HSE06 on r²SCAN+rVV10 geometries gives Ca in place of Al at the 180° domain wall on (21-30) in wurtzite AlN (an IDB* with a kink every 2½ cells, whose step moves those kinks, charge -1, one defect per 82 Å² of wall) (remark: not checked against measurements; uncorrected for its images' field, which can attract the wall) a defect–domain-wall binding energy (positive = attractive) of 0.134 eV and an absolute value of the defect energy difference between the two domains of 0.000 eV.